Calculated properties

## sphalerite-type CdTe, cadmium-site tantalum (Ta_Cd), M_tot = 0 μ_B at q = +3, M_tot = 1 μ_B at q = +2
HSE06 hybrid DFT results
remark: such energies were too low in their lab check
vertical emission energy if radiative (electron capture at charge +3): 1.01 eV
vertical photoionization energy (hole release from charge +3): 0.50 eV

## 4H-SiC (No. 186), hydrogen–oxygen defect pair (H_i–O_C), at the h site of C, total magnetic moment 0 μ_B for q = +3 and 1 μ_B for q = +2
HSE06 hybrid DFT results
remark: one charge is never the lowest (negative U); the pair isn't bound at some charges; such energies were too low in their lab check
vertical emission energy if radiative (electron capture at charge +3): 1.02 eV
vertical photoionization energy (electron release from charge +2): 2.61 eV
vertical emission energy if radiative (hole capture at charge +2): 0.53 eV
vertical photoionization energy (hole release from charge +3): 2.12 eV